With PBEsol, we obtain for a nanosheet of MoSe$_2$ (molybdenum diselenide) an ionization potential of 5.4 eV.
Experiment gives TiO (phase not stated) a work function of 4.7 eV (photoemission spectroscopy). Calculations on the (10$\bar{1}$0) surface of ε-titanium monoxide (16.0 Å thick) with LDA yield a vacuum work function of 3.6 eV.
Calculations on the (11$\bar{2}$0) surface of Al2 As1 Bi1 (P3m1) (12.8 Å thick) with B3LYP yield a computed energy gap of 1.6 eV.
Calculations on Th1 Y1 (P4/mmm) with optB88-vdW yield a volume per atom of 32 Å^3/atom.
With PBE, we obtain for a neutral N vacancy in willemite-II Si3N4 (I-43d) (28-atom cell) a net μ$_{spin}$ per cell of 1 μB and a maximum spin magnetic moment on a single atom of 0.047 μB.
Calculations on the (010) surface of gamma-yttrium pyrosilicate (P2$_1$/c) (10.8 Å thick) with PBE yield an electron affinity χ of 2.2 eV.
With LDA, we obtain for the (0001) surface of β-germanium(IV) nitride (4.6 Å thick) an ionization potential of 6.4 eV.
With PBE, we obtain for Ca1 Na5 P3 Sr1 (I$\bar{4}$m2) a volume per atom of 26 Å^3/atom.
With revTPSS, we obtain for Ge1 Hf3 O8 (P$\bar{4}$m2) a computed energy gap of 4.9 eV.
Calculations on the (010) surface of Al2PAs (Cm) (9.9 Å film) with HSE06+D4 yield an ionization potential of 6.0 eV.
With PBE, we obtain for the (001) surface of Al2 Cu1 (C2/m) (9.0 Å thick) a nearest-neighbor distance averaged over all atoms of 2.621 angstrom, a film thickness (nucleus to nucleus) of 6.997 angstrom and a shortest interatomic contact of 2.595 angstrom.
Calculations on a neutral Y vacancy in LaYO3 (P3m1) (30-atom cell) with PBEsol yield a net μ$_{spin}$ per cell of 3 μB and a maximum spin magnetic moment on a single atom of 0.358 μB.
Calculations on a (001) film of FeCo2 (about 8 Å thick ({0001} on the underlying hexagonal axes)) with PBEsol yield a vacuum work function of 5.1 eV.
Experimentally, bulk LaLuO3 (perovskite, Pnma) has an optical gap of 5.6 eV. With HSE06@PBE, we obtain for the (010) surface of LaLuO3 (P21/m) (7.5 Å film) a computed energy gap of 4.5 eV.
Measurements on Al2O3 (phase not stated) find a mean surface energy of 0.905 J/m² (polycrystal). Calculations on the (100) surface of theta-Al2O3 (C2/m) (11.6 Å film) with PBEsol (remark: doubtful: it includes the strain energy of another functional's geometry) yield an E$_{surf}$ of 0.8 J m-2.
Calculations on a neutral missing tungsten atom (V$_{\mathrm{W}}$) in a sheet of WS$_2$ (tungsten disulphide) (36-atom simulation cell, W-rich chemical potentials) with PBEsol (remark: doubtful: it includes the strain energy of another functional's geometry) yield a formation energy E$_f$ of 6.9 eV.